{"compound": "TaMoSe4", "system": "Bi substituting for Ta in a sheet, 25% Bi", "method": "PBE", "height between the outermost atoms [Å]": 3.472, "mean distance from the doped site to its 6 nearest neighbours [Å]": 2.847, "change in area per atom [%]": 3.678}